Computed values

At the transition-state theory on RPBE with r²SCAN+rVV10's prefactor level, a single ruthenium adatom on Ta(110) whose surface layer is a quarter Cu (remark: not checked against measurements; the added element's arrangement is assumed; the prefactor is assumed, and may be tenfold off) shows a Γex per path for adatom exchange with a surface atom at 25 °C of 0.99 s⁻¹, a Γex per path for adatom exchange with a surface atom at 100 °C of 330 s⁻¹, a Γex per path for adatom exchange with a surface atom at 250 °C of 240000 s⁻¹ and a Γex per path for adatom exchange with a surface atom at 400 °C of 9.4e+06 s⁻¹.